Simulation summary

At the r2SCAN level, a sheet of Pb4S2TeSe shows an electron effective mass of 0.22 electron masses.
According to r²SCAN+D3(BJ), the (100) surface plane of tetragonal PdSc2Si2 (P4/mbm) (6.3 Å thick) has a surface energy of 2.00 J/m².
According to PBEsol, tetragonal AgCuLaY (P4mm) has a formation energy of -0.21 eV per atom.
According to PBEsol+D3(BJ), Ba_K (next to 3 As, 6 K and 1 P) in rhombohedral AsK4PZn (R3m) (sublattice concentration 1/16) (remark: doubtful: it includes the strain energy of another functional's geometry) has a substitution energy of -0.32 eV.
According to r²SCAN+SOC, cubic In2La6N (Fm-3m) has a volume of 30.4 Å³ per atom.
According to PBEsol, Hf substituting for Ti (site 1 of 3) in Ti5Ta3C4 (R3m) (1 in 20) has a density of states within about 0.4 eV of the Fermi level of 0.641 states/eV per atom.
At the PBEsol level, tetragonal BeCd3Te4 (I-42m) shows a volume of 30.6 Å³ per atom.
At the r2SCAN level, Rh substituting for V in A15 V3Au (Pm-3n) (1 in 24) shows a lattice constant a of 4.840 Å, a mean distance from the doped site to its 14 nearest neighbours of 2.818 Å and a change in volume per atom of -0.039 %.
At the BLYP level, tetragonal Mo2Nb (I4/mmm) shows a density of states within about 0.2 eV of the Fermi level of 0.521 states/eV per atom and a mean Fermi velocity of 7.513 10⁵ m/s.
According to r²SCAN+D3(BJ)-ATM, V_P^0 (site 1 of 3) in monoclinic GaIn5P6 (C2) (36 atoms/cell) (remark: doubtful: the moment doesn't fit the electron count, so bands are partly filled on this k-mesh) has a net spin moment of the cell of 0.833 μB and a largest spin moment on one atom of 0.056 μB.
According to PBEsol, a film with its surfaces parallel to the (11-20) planes of terbium diboride (TbB2) (~8 Å thick) has a calculated band gap of 0.00 eV.
At the AM05 level, ilmenite-type CuO3V (R-3) shows an electron effective mass of 1.67 electron masses.
At the rev-vdW-DF2 level, a nanosheet of rhombohedral platinum(IV) sulfide (PtS2) (R-3m) (2-layer slab) shows an electron affinity of 4.94 eV.
According to PBEsol+SOC, P_O (site 7 of 9) in α-La2O9W2 (sublattice concentration 1/18) has a net spin moment of the cell of 0.998 μB, a largest spin moment on one atom of 0.318 μB and a largest orbital moment on one atom, in size of 0.003 μB.
According to r²SCAN+rVV10, hexagonal Mo3S6Se2V (P-6m2) has a density of states within about 0.4 eV of the Fermi level of 0.057 states/eV per atom, a spin polarisation near the Fermi level of -31.85 % and a largest spin moment on one atom of 1.027 μB.
According to r²SCAN+D3(BJ)-ATM, the (010) surface of BaCaSi (Pnma) (7.5 Å film) has a calculated smallest direct gap of 0.318 eV.
According to PBEsol+DMFT, rhombohedral N3TaV2 (R32) has a largest lasting moment of a d shell in the paramagnet of 0.063 μB, a largest instantaneous moment of a d shell of 1.667 μB and a mass enhancement of the quasiparticles of 1.204.
At the LAK level, a nanosheet of triclinic Re2SSe2Te (P-1) (1L) (remark: doubtful: it includes the strain energy of another functional's geometry) shows a formation energy of -0.34 eV per atom.
At the PBEsol level, monoclinic Co2Ge3O8 (C2/m) shows a largest spin moment on one atom of 2.472 μB.
At the HISS level, the (100) surface plane of orthorhombic CuGdO3 (Pnma) (6.2 Å thick) shows a largest spin moment on one atom of 6.927 μB.
According to PBEsol, S_O (site 3 of 3) in orthorhombic tungstic oxide (WO3) (P212121) (sublattice concentration 1/24) has a calculated widest gap near the Fermi level of 0.737 eV and a calculated gap between filled and empty levels of 0.737 eV. Experiment gives undoped WO3 (P21/c) a band gap of 2.7 eV.
At the PBEsol level, orthorhombic Rh5Ti (Cmmm) shows a density of states within about 0.4 eV of the Fermi level of 1.021 states/eV per atom.
According to r2SCAN, Sn_Cd in rhombohedral CdMgO4Zn2 (R3m) (sublattice concentration 1/4) has a lattice constant a of 3.280 Å, a lattice constant c of 33.34 Å, a mean distance from the doped site to its 4 nearest neighbours of 2.183 Å and a change in volume per atom of 0.558 %.
According to HSE06, the (100) surface of SrZnGa (Imm2) (9.2 Å film) has a work function of 3.33 eV.